1. TiGeSi (F222), Ga-for-Ge substitution, sublattice concentration 1/12: r2SCAN+D3(BJ)-ATM (remark: doubtful: it includes the strain energy of another functional's geometry) substitution energy 0.10 eV
2. (11-20) WC-type MoP surface, 8.0 Å slab: DFT (LDA) WF 4.77 eV
3. (100) AuSn2 surface (Pbca), 10.6 Å slab: DFT-r2SCAN density of states within about 0.2 eV of the Fermi energy 0.430 states/eV per atom
4. Sc2InAl3N6 (P31m), (10-10) surface, 9.8 Å film: DFT (LDA) electron affinity 2.47 eV
5. (110) Ti2VC2N surface (I4mm), 6.3 Å slab: revPBE density of states within about 0.2 eV of the Fermi energy 0.337 states/eV per atom
6. GeSb2SeTe3, neutral Te vacancy defect (next to 3 Ge and 3 Sb) in a sheet, 28-atom simulation cell, with respect to the elemental phases: MACE-MPA-0 (machine-learned potential) formation energy 1.32 eV
7. In2CTe (R3m), Zn-for-In substitution (3-fold site), with 25% zinc: DFT-PBEsol lattice parameter a 3.806 Å, unit-cell parameter c 21.80 Å, average nearest-neighbor distance at the 3-coordinate dopant site 2.204 Å, volumetric strain based on volume per atom -6.525 %
8. LaAsTe (Pnma), Se-for-As substitution, with 12.5% selenium: vdW-DF-cx calculated gap between the highest occupied and lowest unoccupied levels 0.000 eV
9. ordered W0.5Mo0.5O2 (P-6m2), Bi-for-W substitution, sublattice concentration 1/4: DFT-PBE calculated gap between the highest occupied and lowest unoccupied levels 0.000 eV
10. Sc2Ge2S5 (P-3m1), nanosheet, 1 layer thick: rev-vdW-DF2 mh* (harmonic average over directions) 1.198 m0
11. Ni4AuCuSn2 (R-3m), Cd substituting for Sn, 1 in 8: BLYP (remark: doubtful: it includes the strain energy of another functional's geometry) substitution energy 0.18 eV
12. MnP-type PdGe: DFT-PBEsol (remark: doubtful: it includes the strain energy of another functional's geometry) E_form -0.51 eV atom⁻¹
13. FeAs4 (C2/c): DFT-r2SCAN (remark: doubtful: it includes the strain energy of another functional's geometry) E_form -0.08 eV atom⁻¹
14. AgGaNBr (R3m), Ge substituting for Ga, 1 in 7: DFT-PBE (remark: doubtful: it includes the strain energy of another functional's geometry) substitution energy 1.39 eV
15. (110) Na4H3F surface (P4/mmm), 4.7 Å slab: DFT-PBE IP 4.29 eV
16. CrCS (Pmn21): MACE-MPA-0 (machine-learned potential) (remark: doubtful: it relaxed to a cell whose proportions differ from the given one's by over 8%) E_form 0.13 eV atom⁻¹
17. (111) fcc Co surface, 8.0 Å slab: MEAM (force field) surface energy per unit area 1.92 J m⁻²; vs measured: Co (Fm-3m): mean surface energy 2.282 J/m² (high temperature, near melting point)
18. ordered Hf2.5Ti0.5MoN2 (C2): DFT-r2SCAN density of states within about 0.4 eV of the Fermi energy 0.533 states/eV per atom, formation energy referenced to the Imm2 phases of Ti3MoN2 and Hf3MoN2 17.57 meV atom⁻¹
19. TiNbAl6 (C2/m), neutral H interstitial, 24-atom simulation cell, with respect to the elemental phases: DFT-PBEsol formation energy 0.04 eV
20. (11-20) TaSiC2 surface (R3m), 9.6 Å slab: DFT-PBEsol WF 4.08 eV
21. L12 LaSn3 (Pm-3m): DFT-r2SCAN (remark: doubtful: it includes the strain energy of another functional's geometry) E_form -0.57 eV atom⁻¹; vs measured: formation enthalpy -60.25 kcal/mol (AuCu3 type, 298 K, DTA)
22. Sc2O2Se (I4/mmm), I-for-Se substitution, sublattice concentration 1/5: DFT-PBEsol substitution energy 0.87 eV
23. Ga2AlAs3 (P21), neutral Al vacancy defect, 24-atom simulation cell, with respect to the elemental phases: DFT-r2SCAN formation energy 4.11 eV
24. (10-11) Ga3Ge2 surface (R-3m), 7.9 Å slab: PET-OMAD-S (machine-learned potential) surface energy per unit area 0.46 J m⁻²
25. (101) CsMn2P2 surface (I4/mmm), 3.6 Å slab: DFT (LDA) (remark: doubtful) density of states within about 0.2 eV of the Fermi energy 0.567 states/eV per atom, near-EF spin polarization -26.79 %
26. ordered In0.8Ga0.2P0.4Sb0.6 (Cm): PET-MAD-S 1.6 (machine-learned potential) modulus of rigidity (Hill average) 25.56 GPa, VRH Young's modulus 65.64 GPa, highest Gamma-point phonon wavenumber of the calculated cell 315.3 cm-1, formation energy referenced to the Imm2 phases of In5P2Sb3 and Ga5P2Sb3 20.18 meV atom⁻¹, Voigt-Reuss-Hill Poisson ratio ν_VRH 0.284, empirical-model Hv 3.860 GPa
27. (100) LaCuOSe surface (P4/nmm), 8.1 Å slab: PBE+D3 surface energy per unit area 0.98 J m⁻²
28. (10-10) ordered Mg0.5Zn0.5Se surface (P63mc), 7.2 Å slab: DFT (LDA) IP 6.15 eV
29. CoAg, (11-20) thin film, ~8 Å thick, outermost Ag replaced by Pd: DFT-PBEsol WF 4.63 eV
30. y-Y2Si2O7, Ba-for-Y substitution, sublattice concentration 1/8: DFT-r2SCAN average nearest-neighbor distance at the 7-coordinate dopant site 2.749 Å, volumetric strain based on volume per atom 2.835 %
31. GdPd2P2 (I4/mmm): DFT-r2SCAN maximum atom-resolved spin moment 7.035 μB
32. (11-20) CdGeN2 surface (P3m1), 8.2 Å slab: DFT-PBE (remark: doubtful: it includes the strain energy of another functional's geometry) surface energy per unit area 0.49 J m⁻²